crystal  space group  theory  thin-film extinction coefficient (k) at λ = 248 nm  index of refraction of the film at 248 nm
YAg2In  Fm-3m  r²SCAN, with independent particles  2.31  1.64